Computed values

formula  symmetry  system  functional  remark  result
RbAuSe  Cmcm  (100) surface, 13.5 Å film  r2SCAN+D3(BJ)+SOC  -  electron affinity (EA) 2.3 eV
Mo3VTe8  P-6m2, No. 187  -  r2SCAN  -  largest atomic spin magnetic moment 1.240 μ_B
Pt7Pd2  P-31m, No. 162  (0001) surface, 6.8 Å thick film  WC  doubtful: it includes the strain energy of another functional's geometry  surface energy per unit area 1.8 J/m2
Y4Ag3Zn  P4/mmm  Ga substituting for Zn, 1 in 4  HSE06  -  substitutional energy -0.6 eV
Sc2HfIr3  P4/mmm  -  PET-OMAD-S (machine-learned potential)  without LO-TO splitting  maximum zone-center phonon frequency (no LO-TO splitting) 306 1/cm
TiRh2Pd  P4/mmm, No. 123  -  WC  -  density of states within about 0.4 eV of the Fermi energy 0.827 states/eV per atom
Hf2Zr4Sn2Ge  Amm2, No. 38  -  SevenNet-0 (machine-learned potential)  -  Hill-averaged shear modulus GH 20.03 GPa; Hill-averaged Young's modulus 56.47 GPa; Γ-point frequency of the computational cell's topmost phonon branch 224.8 1/cm; mixing enthalpy with respect to P-62m Hf6Sn2Ge and P-62m Zr6Sn2Ge -12.36 meV per atom; ν_VRH 0.410; polycrystalline longitudinal elastic wave velocity vl 3.903 km/s
Ti2Ni2Sn  P42/mnm  neutral Sn vacancy, 40-atom cell  r2SCAN+SOC  -  density of states within about 0.4 eV of the Fermi energy 0.642 states/eV per atom